Calculated properties

With PBE, we obtain for Au at the Mg position (AuMg) in SOD-MgO (1-in-12 replacement) a net spin moment of the cell of 1 μB and a largest spin moment on one atom of 0.321 μB. Calculations on a neutral Zn vacancy in ZnO [P42/mnm] (32-atom cell) with LDA (remark: doubtful: the moment doesn't fit the electron count, so bands are partly filled on this k-mesh) yield a net spin moment of the cell of 1.223 μB and a largest spin moment on one atom of 0.145 μB. Calculations on a neutral F vacancy (VF) in GaF3 [No. 167] (32-atom simulation cell) with WC (remark: doubtful) yield a net spin moment of the cell of 0.481 μB and a largest spin moment on one atom of 0.136 μB. With HSE06, we obtain for Pb substituting for Al in ScAlO3 [R3c] (25% Pb) a net spin moment of the cell of 1 μB and a largest spin moment on one atom of 0.281 μB. Calculations on a neutral Cd-on-Na antisite in Na6CdCl8 [Fm-3m] (30-atom cell) with vdW-DF (remark: doubtful: a missing or small moment may come from starting with too little spin, or none) yield a net spin moment of the cell of 0.000 μB and a largest spin moment on one atom of 0.000 μB. Calculations on a neutral As self-interstitial (As_{i}) in In4Sb3As [No. 215] (32-atom simulation cell) with HSE06 yield a net spin moment of the cell of 3 μB and a largest spin moment on one atom of 0.215 μB. Calculations on a neutral Hf vacancy (VHf) (10-fold site) in Hf2CoAuSn2 [No. 160] (24-atom simulation cell) with PBE (remark: doubtful: the moment doesn't fit the electron count, so bands are partly filled on this k-mesh) yield a net spin moment of the cell of 1.259 μB and a largest spin moment on one atom of 0.392 μB. Calculations on a neutral N self-interstitial (N_{i}) in Ga5ScN6 [No. 146] (24-atom simulation cell) with r2SCAN yield a net spin moment of the cell of 1 μB and a largest spin moment on one atom of 0.315 μB. Calculations on a neutral Sn vacancy (VSn) (4-fold site) in spinel Sn3N4 [No. 227] (28-atom simulation cell) with mBJ yield a net spin moment of the cell of 4 μB and a largest spin moment on one atom of 0.623 μB. With PW91, we obtain for P at the C position (PC) (site 6 of 6) in SnSi5C6 [No. 156] (1-in-24 replacement) (remark: doubtful) a net spin moment of the cell of 0.003 μB and a largest spin moment on one atom of 0.001 μB. Calculations on Ru at the Co position (RuCo) in TiNbCo4 [No. 216] (1-in-16 replacement) with PBE (remark: doubtful) yield a net spin moment of the cell of 6.069 μB. With PBEsol, we obtain for a neutral Si vacancy (VSi) in SrSiO3 [No. 221] (40-atom simulation cell) (remark: doubtful: the moment doesn't fit the electron count, so bands are partly filled on this k-mesh) a net spin moment of the cell of 2.666 μB and a largest spin moment on one atom of 0.165 μB.